Simulation summary

crystal; symmetry; case; theory; result; measured
orthorhombic Ba2Pt; Cmcm; (010) slab; DFT-PBE; surface energy σ 0.24 J m⁻²; -
tetragonal indium monochloride; P4/nmm; -; r2SCAN+rVV10; ΔEf -0.98 eV per atom; InCl (II): formation enthalpy = -44.5 kcal/mol (298 K)
orthorhombic LaPd2Ga; Pnma; (100) slab; DFT (r2SCAN); surface energy σ 1.17 J m⁻²; -
tetragonal ThCuAsO; P4/nmm; -; DFT (r2SCAN); "density 9.66 g/cm3; formation energy ΔEcp relative to the most competing phases -61 meV/atom; atomisation energy per atom 6.00 eV per atom; density of states at the Fermi level 0.03 per eV per atom"; -
monoclinic TlAlSi3P4; Cm; -; r2SCAN+rVV10; mean atomic volume 23.5 Å^3/atom; -
Cu3Au-type ScPt3; -; (221) slab; DFT-PBE; surface energy σ 1.94 J m⁻²; -
CsCl-type caesium hydride; -; -; DFT (r2SCAN); total magnetic moment per atom 0.00 μB/atom; -
Lu2Pt2O7; Fd-3m; -; DFT (r2SCAN); total magnetic moment per atom 0.00 μB/atom; -
Al36Ga12N48 containing tin as an impurity; -; -; VASP (PBEsol, Makov-Payne); "(+1/−1) charge transition level (CTL) depth 0.118 eV; effective U -0.0551 eV; optical ionization energy 1.31 eV"; -
orthorhombic caesium lead bromide; -; -; r2SCAN+rVV10; ΔEf -1.48 eV per atom; -
triclinic AsClF4; P1; -; r2SCAN+rVV10; total magnetic moment per atom 0.00 μB/atom; -
KVTeO5; P21/c; -; DFT (r2SCAN); total magnetic moment per atom 0.00 μB/atom; -
hexagonal BaY2Au3Si3; P-6m2; -; DFT-PBE; total magnetic moment per atom 0.00 μB/atom; -
Ac2AsO2; Cmce; -; DFT-PBEsol; total magnetic moment per atom 0.00 μB/atom; -
orthorhombic silver sulfobromide; Fmm2; -; DFT-PBEsol; ΔEf -0.10 eV per atom; -
complex of a 4-fold coordinated vacancy with neighboring Ge and Sc atoms in Y2O3 for Δμ(O) = −2 eV; -; -; VASP (PBEsol, Makov-Payne); "thermal trap depth of the first electron 2.05 eV; photoionization energy of the first trapped electron 3.76 eV; effective U -0.871 eV"; -